Within HSE06, orthorhombic CaBiO2Br (Cmcm) is found to have a ΔEf of -1.96 eV/atom. Measurements on Sb4O6 (senarmontite, Fd-3m) find a formation enthalpy of -344.3 kcal/mol (298 K). Within r²SCAN, orthorhombic Sb2O3 (Ama2) is found to have a ΔEf of -1.39 eV/atom. NaLi5Sb2 (R3m) was studied in HSE06, where its theoretical band gap equals 1.17 eV. Within GGA-PBEsol, trigonal NaLa3I4 (P-3m1) is found to have a net spin moment of 0.00 μ_B/atom.